First-principles data

cubic F6 Mg1 Rb2 Sn1 in Fm-3m | r2SCAN meta-GGA | n(Rb 4p) per atom summed over filled states 6.0 | band center ε_4p − E_VBM of occupied Rb states -9.79 eV | n(Sn 5s) per atom summed over filled states 1.8 | band center ε_5s − E_VBM of occupied Sn states -3.22 eV | n(Sn 5p) per atom summed over filled states 0.7 | band center ε_5p − E_VBM of occupied Sn states -4.87 eV
tetragonal Au1 Bi4 Pd3 Sr2 in P-4m2 | r2SCAN+rVV10 | n(Pd 4d) per atom summed over filled states 9.4 | mean energy of the filled palladium 4d states measured from the Fermi level -3.03 eV | n(Au 5d) per atom summed over filled states 9.7 | mean energy of the filled gold 5d states measured from the Fermi level -4.85 eV | n(Bi 6s) per atom summed over filled states 1.8 | mean energy of the filled bismuth 6s states measured from the Fermi level -11.21 eV
trigonal Br3 In1 Rb1 in P-3 | r2SCAN+rVV10 | n(Rb 4p) per atom summed over filled states 6.0 | band center ε_4p − E_VBM of occupied Rb states -9.45 eV | n(In 5s) per atom summed over filled states 1.1 | band center ε_5s − E_VBM of occupied In states -4.53 eV | n(In 5p) per atom summed over filled states 1.5 | n(Br 4p) per atom summed over filled states 5.5
monoclinic C4H6CaN6O8P2 in P2_1/c | r2SCAN+rVV10 | n(N 2p) per atom summed over filled states 4.1 | band center ε_2p − E_VBM of occupied N states -4.97 eV | n(H 1s) per atom summed over filled states 0.5 | band center ε_1s − E_VBM of occupied H states -7.11 eV
cubic Fe5 Mg1 in F-43m | r2SCAN meta-GGA | n(Fe 3d) per atom summed over filled states 6.8 | mean energy of the filled iron 3d states measured from the Fermi level -2.38 eV
tetragonal Ag3 Ba2 Ga5 in P-4m2 | r2SCAN meta-GGA | n(Ga 4p) per atom summed over filled states 2.4 | mean energy of the filled gallium 4p states measured from the Fermi level -2.76 eV
Ba4AlSbO8 in Cmmm | r2SCAN meta-GGA | n(Sb 5p) per atom summed over filled states 1.1 | band center ε_5p − E_VBM of occupied Sb states -4.83 eV | n(O 2p) per atom summed over filled states 5.3 | band center ε_2p − E_VBM of occupied O states -1.92 eV
monoclinic Ir1 La1 Si1 in P2_1/c | r2SCAN meta-GGA | n(La 5d) per atom summed over filled states 2.0 | mean energy of the filled lanthanum 5d states measured from the Fermi level -2.73 eV | n(La 4f) per atom summed over filled states 0.2 | mean energy of the filled lanthanum 4f states measured from the Fermi level -2.00 eV | n(Ir 5d) per atom summed over filled states 8.1 | mean energy of the filled iridium 5d states measured from the Fermi level -3.13 eV
C30H30N6O4 in P-1 | r2SCAN+rVV10 | n(C 2p) per atom summed over filled states 2.7 | band center ε_2p − E_VBM of occupied C states -5.91 eV | n(H 1s) per atom summed over filled states 0.7 | band center ε_1s − E_VBM of occupied H states -6.40 eV | n(O 2p) per atom summed over filled states 4.6 | band center ε_2p − E_VBM of occupied O states -4.62 eV
orthorhombic As6 Ir2 Ni4 Sr3 in Immm | r2SCAN meta-GGA | n(As 4p) per atom summed over filled states 3.9 | mean energy of the filled arsenic 4p states measured from the Fermi level -4.22 eV
Ba3SrRu2O9 in P-3m1 | r2SCAN meta-GGA | n(Ba 5p) per atom summed over filled states 5.9 | band center ε_5p − E_VBM of occupied Ba states -11.44 eV | n(Ru 4d) per atom summed over filled states 5.6 | band center ε_4d − E_VBM of occupied Ru states -4.19 eV | n(O 2p) per atom summed over filled states 5.1 | band center ε_2p − E_VBM of occupied O states -2.61 eV
hexagonal Al1 As1 C2 Ta4 in P-6m2 | r2SCAN meta-GGA | n(Ta 5d) per atom summed over filled states 4.0 | mean energy of the filled tantalum 5d states measured from the Fermi level -3.84 eV | n(Al 3p) per atom summed over filled states 2.2 | mean energy of the filled aluminum 3p states measured from the Fermi level -3.33 eV | n(C 2p) per atom summed over filled states 3.3 | mean energy of the filled carbon 2p states measured from the Fermi level -5.35 eV
BaAg2SiTeS3 in P1 | r2SCAN+rVV10 | n(Ag 4d) per atom summed over filled states 9.9 | band center ε_4d − E_VBM of occupied Ag states -4.28 eV | n(Ba 5p) per atom summed over filled states 6.0 | band center ε_5p − E_VBM of occupied Ba states -13.65 eV | n(Si 3p) per atom summed over filled states 2.3 | n(Te 5s) per atom summed over filled states 1.8
rhombohedral O16 Sr2 Ti7 in R-3 | r2SCAN meta-GGA | n(Ti 3d) per atom summed over filled states 1.9 | band center ε_3d − E_VBM of occupied Ti states -3.06 eV | n(O 2p) per atom summed over filled states 4.9 | band center ε_2p − E_VBM of occupied O states -2.31 eV
orthorhombic Ag2 Cr3 Nb1 S8 in P222_1 | r2SCAN meta-GGA | n(Ag 4d) per atom summed over filled states 9.7 | band center ε_4d − E_VBM of occupied Ag states -3.74 eV | n(Cr 3d) per atom summed over filled states 4.7 | band center ε_3d − E_VBM of occupied Cr states -2.41 eV | n(Nb 4d) per atom summed over filled states 3.7 | n(S 3p) per atom summed over filled states 4.7
C16H11ClN2OS2 in P-1 | r2SCAN+rVV10 | n(C 2p) per atom summed over filled states 2.8 | band center ε_2p − E_VBM of occupied C states -4.68 eV | n(H 1s) per atom summed over filled states 0.7 | band center ε_1s − E_VBM of occupied H states -5.51 eV | n(O 2p) per atom summed over filled states 4.6 | band center ε_2p − E_VBM of occupied O states -3.31 eV